Formula; Space group; System; Functional; Result
51R-SiC; -; +1.5% biaxial strain in the (0001) plane; EDIP (force field); "energy relative to the unstrained cell 7.251 meV/atom; mean in-plane stress, positive in tension 7.333 GPa"
Al1 O3 Y1; R-3c; -1.2% uniaxial strain along [0001]; PET-OMat-S (machine-learned potential); "energy relative to the unstrained cell 1.471 meV/atom; uniaxial stress, positive in tension -3.877 GPa"
ordered In0.5Ga0.5Te; I222; -4.5% biaxial strain in the (001) plane, other dimensions held; vdW-DF-C09; "energy relative to the unstrained cell 32.69 meV/atom; mean in-plane stress, positive in tension -4.557 GPa"
Cd1 Ge1 Mg1 O6 Si1; R3; -1.5% biaxial strain in the (0001) plane; r2SCAN meta-GGA; "energy relative to the unstrained cell 7.415 meV/atom; mean in-plane stress, positive in tension -7.606 GPa"
cubic Li3Bi; -; -2.25% uniaxial strain along [111], other dimensions held; PBE+D3(BJ); "energy relative to the unstrained cell 2.955 meV/atom; uniaxial stress, positive in tension -2.454 GPa"
L12 MnNi3; Pm-3m; +1% uniaxial strain along [111]; MACE-MPA-0 (machine-learned potential); "energy relative to the unstrained cell 1.084 meV/atom; uniaxial stress, positive in tension 3.028 GPa"
MgZn3S4; P3m1; -1.5% biaxial strain in the (0001) plane; DFT (PBE); "energy relative to the unstrained cell 4.095 meV/atom; mean in-plane stress, positive in tension -1.937 GPa"
Zn2SeTe; P3m1; +1% uniaxial strain along [0001]; DFT-LDA; "energy relative to the unstrained cell 0.798 meV/atom; uniaxial stress, positive in tension 1.032 GPa"